DFT results

## MgGa₂Te₂Se₂ (R3̄m, rhombohedral)
r2SCAN+rVV10 results
bulk modulus: 32 GPa